DFT results

r²SCAN+U run on F₁₂Fe₃Na₄ [#1] finished: density = 3.38 g/cm³, energy above competing phases = 15 meV/atom
r2SCAN run on Cd₄Pd₂Tb [#69] finished: density = 9.68 g/cm³, states at Fermi level = 0.46 per eV per atom